Calculated properties

HfSi7C8 (space group P3m1) | HSE06@PBE | theoretical smallest direct gap 2.087 eV
Ru4GeSi3 (space group R3) | hybrid DFT (HSE06) | theoretical smallest direct gap 0.730 eV
PbAl2TiO6 (space group P4/mmm) | hybrid DFT (HSE06) | theoretical smallest direct gap 1.867 eV
WS3 (space group P-421m), at 0.5 GPa | hybrid DFT (HSE06) | theoretical smallest direct gap 1.693 eV